DFT results

Calculations on ordered LaCl1.5I1.5 (Amm2) with MACE-MPA-0+D3(BJ) (machine-learned potential) (remark: without LO-TO splitting) yield a highest zone-center phonon frequency of 223 cm-1.
With vdW-DF, we obtain for Ir3O8Rh (Cmmm) ((001)-plane biaxial strain: +2%, cell clamped out of plane) a density of states within about 0.4 eV of the Fermi level of 0.558 states/eV per atom, an energy relative to the unstrained cell of 13.20 meV/atom and a mean in-plane stress, positive in tension of 8.976 GPa.
With MACE-MPA-0 (machine-learned potential), we obtain for Pb3S2Se (P-3m1) a volume of 28.3 Å³/atom.
With MACE-MPA-0 (machine-learned potential), we obtain for ordered Zr0.5Ti0.5N (P4/mmm) ((100)-plane biaxial strain: +2.25%, cell clamped out of plane) an energy relative to the unstrained cell of 19.60 meV/atom and a mean in-plane stress, positive in tension of 12.03 GPa.
With PBE+D4, we obtain for a sheet of As2S3 (-2% uniaxial strain in its plane, at right angles to a shortest lattice vector) a theoretical band gap of 1.98 eV.
With DFT (PBE), we obtain for a two-dimensional crystal of ClGe2N (+1% in-plane biaxial strain) an ionization energy of 4.69 eV.
With DFT (PBE), we obtain for ZrAu4 (Pnma) (+3.38% shear strain between [100] and [010]) a mean distance to the nearest neighbour of 2.872 Å, a shortest distance from Au to its first shell of neighbours of 2.838 Å and a longest distance from Au to its first shell of neighbours of 3.067 Å.
Calculations on NbO8Ti2V (Immm) (-0.8% isotropic strain within the (010) plane) with DFT (PBE) yield a density of states within about 0.4 eV of the Fermi level of 0.333 states/eV per atom, a spin polarisation near the Fermi level of 78.04 % and a largest spin moment on one atom of 1.681 μB.
Calculations on CuAgI2 (P-4m2) with DFT (PBEsol) (remark: without LO-TO splitting) yield a highest zone-center phonon frequency of 145 cm-1.
Calculations on Ge6Mn3Nb3Y (P6mm) with DFT (PBEsol) yield a formation energy of -0.37 eV/atom.
With MACE-MPA-0 (machine-learned potential), we obtain for ordered Hf0.5Ti0.5VSi2 (R3m) a lowest optical phonon at the zone centre (negative if imaginary) of 94.66 cm⁻¹.
Calculations on Pb5As3H (P63/mcm) with DFT-LDA (remark: doubtful) yield a density of states within about 0.4 eV of the Fermi level of 0.303 states/eV per atom.